Compound	Case	Functional	Remark	Thermodynamic transition level ε(+3/+2) relative to the valence band maximum of amorphous In2O3 [eV]	Thermodynamic transition level ε(+2/+1) relative to the valence band maximum of amorphous In2O3 [eV]
V_O with added N near the a-HfO2/a-In2O3 interface	at a depth of 5.4 Å in amorphous HfO2 from interface 1	HSE06	one site in one model; a metastable level; includes a wider rearrangement of the stack; this method missed its lab check	1.53	1.55